DFT results

r2SCAN+rVV10 run on Mg3LaAs3 (R-3, rhombohedral), at T = 300 K finished: lattice thermal conductivity along the a axis = 4.2 W/(m·K), b-direction phonon thermal conductivity kph = 4.2 W/(m·K), c-axis lattice thermal conductivity = 4.2 W/(m·K)
r2SCAN+rVV10 run on InAgSiSe4 (I-4, tetragonal), at T = 600 K finished: lattice thermal conductivity along the a axis = 0.68 W/(m·K), b-direction phonon thermal conductivity kph = 0.68 W/(m·K), c-axis lattice thermal conductivity = 0.75 W/(m·K)
r2SCAN+U run on trirutile WCr2O6, at T = 300 K finished: lattice thermal conductivity = 27 W/(m·K), lattice thermal conductivity without isotope scattering = 27 W/(m·K), phonon thermal conductivity κph in grains of size 100 nm = 12 W/(m·K), lattice thermal diffusivity = 9.4 mm²/s, volumetric heat capacity at constant volume = 2.85 MJ/(m³ K), heat-capacity-weighted phonon–phonon linewidth in per cent of frequency = 0.84
DFT-r2SCAN run on TiSrGe2O7 (C2, monoclinic), at T = 300 K finished: lattice thermal conductivity = 3.4 W/(m·K), lattice thermal conductivity without isotope scattering = 3.4 W/(m·K), phonon thermal conductivity κph in grains of size 100 nm = 2.8 W/(m·K), lattice thermal diffusivity = 1.4 mm²/s, volumetric heat capacity at constant volume = 2.39 MJ/(m³ K), heat-capacity-weighted phonon–phonon linewidth in per cent of frequency = 2.6
r2SCAN+rVV10 run on CuSbAs2 (I-42d), at 300 K finished: lattice thermal conductivity = 10 W/(m·K), lattice thermal conductivity without isotope scattering = 10 W/(m·K), phonon thermal conductivity κph in grains of size 100 nm = 5.2 W/(m·K), lattice thermal diffusivity = 6.1 mm²/s, volumetric heat capacity at constant volume = 1.65 MJ/(m³ K), heat-capacity-weighted phonon–phonon linewidth in per cent of frequency = 1.2
r2SCAN+rVV10 run on CdLuCsTe3 (Cmcm, orthorhombic), at T = 300 K finished: lattice thermal conductivity along the a axis = 1.6 W/(m·K), b-direction phonon thermal conductivity kph = 0.47 W/(m·K), c-axis lattice thermal conductivity = 1.2 W/(m·K)
DFT-r2SCAN run on Zr3O3N2 (Cmcm, orthorhombic), at T = 600 K finished: lattice thermal conductivity along the a axis = 7.5 W/(m·K), b-direction phonon thermal conductivity kph = 5.7 W/(m·K), c-axis lattice thermal conductivity = 8.1 W/(m·K)
DFT-r2SCAN run on CuPtGaO4 (Imma), at 600 K finished: lattice thermal conductivity = 3.5 W/(m·K), lattice thermal conductivity without isotope scattering = 3.5 W/(m·K), phonon thermal conductivity κph in grains of size 100 nm = 2.7 W/(m·K), lattice thermal diffusivity = 1.0 mm²/s, volumetric heat capacity at constant volume = 3.49 MJ/(m³ K), heat-capacity-weighted phonon–phonon linewidth in per cent of frequency = 5.7
r2SCAN+U run on olivine FePO4, at T = 300 K finished: lattice thermal conductivity along the a axis = 7.9 W/(m·K), b-direction phonon thermal conductivity kph = 8.0 W/(m·K), c-axis lattice thermal conductivity = 9.1 W/(m·K)
r2SCAN+rVV10 run on BiCa4SbO (I4mm, tetragonal), at T = 300 K finished: lattice thermal conductivity along the a axis = 2.5 W/(m·K), b-direction phonon thermal conductivity kph = 2.5 W/(m·K), c-axis lattice thermal conductivity = 1.5 W/(m·K)
DFT-r2SCAN run on BaGe7P12 (R-3, rhombohedral), at T = 300 K finished: lattice thermal conductivity along the a axis = 3.8 W/(m·K), b-direction phonon thermal conductivity kph = 3.8 W/(m·K), c-axis lattice thermal conductivity = 2.8 W/(m·K)
r2SCAN+rVV10 run on AlGaCaSe4 (P4/nbm, tetragonal), at T = 600 K finished: lattice thermal conductivity along the a axis = 0.91 W/(m·K), b-direction phonon thermal conductivity kph = 0.91 W/(m·K), c-axis lattice thermal conductivity = 1.9 W/(m·K)
DFT-r2SCAN run on YMoN3 (P21/m), at 300 K finished: lattice thermal conductivity along the a axis = 11 W/(m·K), b-direction phonon thermal conductivity kph = 22 W/(m·K), c-axis lattice thermal conductivity = 10 W/(m·K)
DFT-r2SCAN run on AlNiDy3S7 (P63, hexagonal), at T = 600 K finished: lattice thermal conductivity = 0.99 W/(m·K), lattice thermal conductivity without isotope scattering = 0.99 W/(m·K), phonon thermal conductivity κph in grains of size 100 nm = 0.83 W/(m·K), lattice thermal diffusivity = 0.49 mm²/s, volumetric heat capacity at constant volume = 2.00 MJ/(m³ K), heat-capacity-weighted phonon–phonon linewidth in per cent of frequency = 4.6
DFT-r2SCAN run on alpha-Al2O3 (R-3c, rhombohedral), at T = 600 K finished: lattice thermal conductivity along the a axis = 15 W/(m·K), b-direction phonon thermal conductivity kph = 15 W/(m·K), c-axis lattice thermal conductivity = 16 W/(m·K)
r2SCAN+U run on IrCoLaO6 (P312, trigonal), at T = 300 K finished: lattice thermal conductivity along the a axis = 5.7 W/(m·K), b-direction phonon thermal conductivity kph = 5.7 W/(m·K), c-axis lattice thermal conductivity = 5.0 W/(m·K)